A (10-10) slab of Sc6Zr2Ag (about 15 Å thick (on the ordered crystal's own axes), with Lu for the outermost Sc) was studied in HSEsol, where its WF equals 3.64 eV.

Within HSE12+SOC, a (010) slab of PbO2 (about 15 Å thick, with S for the outermost O) (remark: doubtful: this k-mesh is coarse for a metal) is found to have a WF of 6.68 eV.

Within PBEsol, tetragonal HfPdNi(110) surface [No. 107] (9.3 Å film) is found to have a WF of 4.32 eV.

Within r2SCAN, monoclinic Nb6CP2(110) surface [No. 12] (9.5 Å film) is found to have a WF of 3.68 eV.

Within PBEsol, orthorhombic VMo11(001) surface [No. 71] (13.2 Å film) is found to have a WF of 4.65 eV.

Within LDA, a sheet of ZrSnTe4 is found to have a WF of 5.56 eV.

tetragonal IrRhGe4(100) surface [No. 141] (8.3 Å film) was studied in r2SCAN-L, where its WF equals 4.64 eV.

Within rev-vdW-DF2, a (100) slab of TiNiSi2 (about 11 Å thick (on the ordered crystal's own axes), with Zr for the outermost Ti) is found to have a WF of 4.42 eV.

monoclinic TiWO3(100) surface [No. 12] (10.4 Å film) was studied in r2SCAN, where its WF equals 4.03 eV.

orthorhombic IrPdGe2(100) surface [No. 31] (7.3 Å film) was studied in LDA, where its WF equals 4.91 eV.

tetragonal ZrCoPt2(100) surface [No. 139] (7.8 Å film) was studied in r2SCAN+rVV10, where its WF equals 4.38 eV.

Within optB88-vdW, orthorhombic W3Ag(010) surface [No. 71] (8.8 Å film) is found to have a WF of 5.13 eV.

trigonal WCuAl(0001) surface [No. 151] (8.5 Å film) was studied in HSE06, where its WF equals 4.50 eV.

rhombohedral NiSnBi(11-20) surface [No. 166] (8.5 Å film) was studied in LDA, where its WF equals 4.40 eV.

hexagonal LuIrAl(10-10) surface [No. 189] (17.9 Å film) was studied in PBEsol, where its WF equals 3.39 eV.

orthorhombic Sc3GeTe2(001) surface [No. 70] (12.0 Å film) was studied in r2SCAN+SOC, where its WF equals 3.69 eV.

A (10-10) slab of La3Bi2Se (about 12 Å thick (on the ordered crystal's own axes), with As for the outermost Bi) was studied in PBEsol, where its WF equals 2.99 eV.

Within r2SCAN, tetragonal CaRuRhC2(100) surface [No. 119] (14.8 Å film) is found to have a WF of 4.69 eV.

Within r2SCAN, the (110) surface of Ti3Al7 [C2/m] (7.5 Å film) is found to have a WF of 4.09 eV.

Within PBEsol, the (10-10) surface of PtNi3 [R-3m] (4.5 Å film) is found to have a WF of 5.17 eV.

tetragonal Zr2Ge(101) surface [No. 140] (4.2 Å film) was studied in PBEsol, where its WF equals 3.73 eV.

tetragonal BaGaAl(100) surface [No. 129] (6.7 Å film) was studied in PBEsol+D3(BJ), where its WF equals 2.99 eV.

A (100) film of MnPd2Ga (about 8 Å thick ({110} on the underlying tetragonal axes)) was studied in PBEsol, where its WF equals 4.49 eV.

A sheet of Si2Se [Cmcm] (2 layers) was studied in LDA, where its WF equals 4.82 eV.

tetragonal LaRhPdSi2(100) surface [No. 119] (8.3 Å film) was studied in PBEsol, where its WF equals 4.04 eV.

Within r2SCAN, tetragonal YFe2BSi(100) surface [No. 107] (3.7 Å film) is found to have a WF of 3.76 eV.

Within PBEsol, the (010) surface of NbW3Mo [Fmm2] (9.0 Å film) is found to have a WF of 4.76 eV.

Within r2SCAN, a (100) slab of Ta3Mo (about 9 Å thick ({110} on the underlying cubic axes), with Cr for the outermost Mo) is found to have a WF of 4.71 eV.

tetragonal Pt3PdNi4(110) surface [No. 99] (7.6 Å film) was studied in HSE06 (remark: doubtful), where its WF equals 4.71 eV.

tetragonal Ta2MoMn(110) surface [No. 123] (8.8 Å film) was studied in HSEsol, where its WF equals 4.74 eV.

Within r2SCAN, the (001) surface of LaBi2Sb2 [Cmcm] (7.1 Å film) is found to have a WF of 3.94 eV.

Within SG4, tetragonal Ti4Nb4Rh(100) surface [No. 139] (9.6 Å film) is found to have a WF of 3.38 eV.